Computed values

The (201) surface of HfTi3N4 [Cmmm] (sites: 1) was studied in RPA, on RPBE's structures, where its hydrogen adsorption energy in the random phase approximation equals -0.24 eV, its sulfur adsorption energy in the random phase approximation equals -1.06 eV and its RPA adsorption energy difference ΔE_H* − ΔE_S* equals 0.82 eV.
The (001) surface of Hf2S3 [Fddd] (sites: 1) was studied in RPA, on RPBE's structures, where its hydrogen adsorption energy in the random phase approximation equals -0.14 eV.
the PtGaSi(100) surface [P4/nmm] (sites: 2) was studied in RPA, on RPBE's structures, where its hydrogen adsorption energy in the random phase approximation equals -0.49 eV, its RPA adsorption energy of CO equals -0.59 eV and its atomic hydrogen adsorption energy minus CO adsorption energy within the random-phase approximation (RPA) equals 0.10 eV.
Within RPA, on RPBE's structures, the Mn$_{5}$RuN$_{2}$(010) surface [Cmmm] (sites: 1) is found to have a hydrogen adsorption energy in the random phase approximation of 0.20 eV, a nitrogen adsorption energy in the random phase approximation of -0.14 eV and a RPA adsorption energy difference ΔE_H* − ΔE_N* of 0.33 eV.
Within RPA, on RPBE's structures, the Cs$_{2}$I(100) surface [P4$_{2}$/mnm] (sites: 1) (remark: relaxed again to a volume 13% larger than its try's) is found to have a hydrogen adsorption energy in the random phase approximation of -0.18 eV.
the Zr$_{4}$O$_{2}$N$_{3}$(0001) surface [R$\bar{3}$m] (sites: 1) was studied in RPA, on RPBE's structures (remark: relaxed again to a c axis 20% longer than its try's), where its hydrogen adsorption energy in the random phase approximation equals 0.78 eV.
The (111) surface of L12 YPd3 [Pm-3m] (sites: 2) was studied in RPA, on RPBE's structures, where its hydrogen adsorption energy in the random phase approximation equals -0.84 eV, its RPA adsorption energy of CO equals -1.37 eV and its atomic hydrogen adsorption energy minus CO adsorption energy within the random-phase approximation (RPA) equals 0.53 eV.
Within RPA, on RPBE's structures, the Zr$_{2}$Ta$_{4}$Al$_{7}$(0001) surface [R$\bar{3}$m] (sites: 1) is found to have a hydrogen adsorption energy in the random phase approximation of -0.39 eV.
Within RPA, on RPBE's structures, the (101) surface of NiGaSi [P4/nmm] (sites: 1) is found to have a hydrogen adsorption energy in the random phase approximation of -0.35 eV.
Within RPA, on RPBE's structures, the Ca$_{2}$PdAu(100) surface [P4/mmm] (sites: 2) (remark: relaxed again to a volume 8% larger than its try's) is found to have a hydrogen adsorption energy in the random phase approximation of -0.34 eV, a RPA adsorption energy of CO of -0.59 eV and an atomic hydrogen adsorption energy minus CO adsorption energy within the random-phase approximation (RPA) of 0.26 eV.
the NaPd$_{2}$Si$_{2}$(001) surface [I4/mmm] (sites: 2) was studied in RPA, on RPBE's structures, where its hydrogen adsorption energy in the random phase approximation equals -0.08 eV, its RPA adsorption energy of CO equals 0.08 eV and its atomic hydrogen adsorption energy minus CO adsorption energy within the random-phase approximation (RPA) equals -0.16 eV.
Within RPA, on RPBE's structures, the Pd$_{5}$B(010) surface [P2$_{1}$/c] is found to have a hydrogen adsorption energy in the random phase approximation of -0.40 eV, a RPA adsorption energy of CO of -1.17 eV and an atomic hydrogen adsorption energy minus CO adsorption energy within the random-phase approximation (RPA) of 0.77 eV.